Calculated properties

When a rhombohedral Sc$_4$Pt$_2$Ag(10-11) slab (space group R-3m) (t$_{film}$ = 7.9 Å) is calculated with r²SCAN (remark: doubtful: it includes the strain energy of another functional's geometry), the surface energy is 1.49 J/m2.
We ran r²SCAN on a neutral Ge-on-Ga antisite (5-fold site) in Ba2CuGa3Ge4 (space group P-4m2) (30-atom cell) and found that its mean outward shift of the defect site's first shell of neighbours is 0.026 Å and its largest shift of a host atom is 0.045 Å.